KVBr6 (space group F-43m, No. 216)
functional: DFT (LDA)
Poisson's ratio (Hill average): 0.420
longitudinal speed of sound in a polycrystal: 2.466 km/s
transverse speed of sound in a polycrystal: 0.914 km/s
elastic Debye temperature: 99.75 K

elpasolite Cs2NaLuBr6 (space group Fm-3m)
functional: DFT-PBEsol
Poisson's ratio (Hill average): 0.272
longitudinal speed of sound in a polycrystal: 2.621 km/s
transverse speed of sound in a polycrystal: 1.466 km/s
elastic Debye temperature: 149.1 K

V6WSn (space group Pm-3, No. 200)
functional: DFT-HSE06
Poisson's ratio (Hill average): 0.318
longitudinal speed of sound in a polycrystal: 6.006 km/s
transverse speed of sound in a polycrystal: 3.101 km/s
elastic Debye temperature: 425.8 K

Ba2AuCu (space group Fm-3m, No. 225)
functional: vdW-DF-cx
Poisson's ratio (Hill average): 0.290
longitudinal speed of sound in a polycrystal: 2.977 km/s
transverse speed of sound in a polycrystal: 1.617 km/s
elastic Debye temperature: 174.3 K